Crystal & Space group & System & Theory & Density of states within about 0.2 eV of the Fermi level [states/eV per atom] & Energy relative to the unstrained cell [meV/atom] & Mean in-plane stress, positive in tension [GPa] \\
\hline
Ba2 O6 Y1 Zr1 & C2/m & (001) biaxial strain, ε = +2.4% & HSE & 0.633 & 10.28 & 4.492 \\